{"compound": "elementary step (CH3)3CNH2* → CH3C(CH2)(CH3)NH2* + H* on PF3-covered Mo(110) with 3.6 preadsorbed PF3 per nm²", "system": "1.12 nm² of surface per periodic cell", "method": "harmonic transition-state theory on rev-vdW-DF2", "remark": "this method missed its lab check on clean surfaces' barriers; may be too fast, as any rise to the separated fragments isn't counted", "lg(k_fwd/s⁻¹) at 200 °C": 7.8, "lg(k_fwd/s⁻¹) at 300 °C": 8.6, "lg(k_fwd/s⁻¹) at 400 °C": 9.2}
{"compound": "the reaction Ru(PhEt)(chd)* + O* → Ru(PhEt)* + cyclo[CH(O)CH2CH2CHCHCH]* on Ru(10-15)", "system": "PhEt: ethylbenzene, chd: 1,3-cyclohexadiene", "method": "harmonic transition-state theory on optB88-vdW//rev-vdW-DF2", "remark": "the same calculation in rev-vdW-DF2 missed its lab check on barriers; a bond is so stretched that an adsorbate may be little more than its pieces; the barrier may be far too high, as the path may not begin at the reactant's lowest pose; the path may not begin at the reactant's pose; DFT didn't follow the whole path", "log10 of the forward rate coefficient in s⁻¹ per surface site at 200 °C, for unit coverages of the reactants": -21.6, "log10 of the forward rate coefficient in s⁻¹ per surface site at 300 °C, for unit coverages of the reactants": -15.6, "log10 of the forward rate coefficient in s⁻¹ per surface site at 400 °C, for unit coverages of the reactants": -11.4}